First-principles data

Task: estimate the r2SCAN+rVV10 result for Cu₂HgI₃Br [#8].
Answer: modulus of the mercury nuclear quadrupole coupling e²Qq/h 104 MHz and maximum mercury nuclear quadrupole resonance (NQR) frequency 53.9 MHz

Task: estimate the DFT-r2SCAN result for Mg₂Pd₃Au [#65].
Answer: modulus of the gold nuclear quadrupole coupling e²Qq/h 132 MHz and maximum gold nuclear quadrupole resonance (NQR) frequency 68.5 MHz

Task: estimate the DFT-r2SCAN result for RbAuH₂ [#140].
Answer: modulus of the gold nuclear quadrupole coupling e²Qq/h 1273 MHz and maximum gold nuclear quadrupole resonance (NQR) frequency 637 MHz

Q: What does DFT-r2SCAN give for Ti₂IrZn [#123]?
A: The modulus of the iridium nuclear quadrupole coupling e²Qq/h is 315 MHz and the maximum iridium nuclear quadrupole resonance (NQR) frequency is 157 MHz.

Task: estimate the DFT-r2SCAN result for V2AuN [R-3m].
Answer: modulus of the gold nuclear quadrupole coupling e²Qq/h 239 MHz and maximum gold nuclear quadrupole resonance (NQR) frequency 120 MHz

Q: What does DFT-r2SCAN give for Zr₃IrPt₂Al₃ [#189]?
A: The modulus of the iridium nuclear quadrupole coupling e²Qq/h is 269 MHz, the maximum iridium nuclear quadrupole resonance (NQR) frequency is 134 MHz, the V_zz(Pt) is -13.5 ×10²¹ V/m² and the platinum electric field gradient (EFG) asymmetry parameter is 0.00.

Task: estimate the DFT-r2SCAN result for potarite (PdHg) [#123].
Answer: modulus of the mercury nuclear quadrupole coupling e²Qq/h 91.4 MHz and maximum mercury nuclear quadrupole resonance (NQR) frequency 45.7 MHz

Task: estimate the r2SCAN+U result for MgCoFeO₄ [#91].
Answer: modulus of the cobalt nuclear quadrupole coupling e²Qq/h 4.14 MHz, maximum cobalt nuclear quadrupole resonance (NQR) frequency 0.840 MHz, V_zz(Fe) -2.72 ×10²¹ V/m² and iron electric field gradient (EFG) asymmetry parameter 0.37

Q: What does DFT-r2SCAN give for LiGd₄AuO₈ [#65]?
A: The modulus of the gold nuclear quadrupole coupling e²Qq/h is 360 MHz and the maximum gold nuclear quadrupole resonance (NQR) frequency is 180 MHz.

Q: What does DFT-r2SCAN give for Sr3Pd2Au2Si4 [Immm]?
A: The modulus of the gold nuclear quadrupole coupling e²Qq/h is 542 MHz and the maximum gold nuclear quadrupole resonance (NQR) frequency is 273 MHz.

Task: estimate the DFT-r2SCAN result for Ca₂Ir₂Si [#15].
Answer: modulus of the iridium nuclear quadrupole coupling e²Qq/h 709 MHz and maximum iridium nuclear quadrupole resonance (NQR) frequency 369 MHz

Task: estimate the r2SCAN+rVV10 result for InIrBr₆ [#5].
Answer: modulus of the iridium nuclear quadrupole coupling e²Qq/h 27.1 MHz and maximum iridium nuclear quadrupole resonance (NQR) frequency 14.8 MHz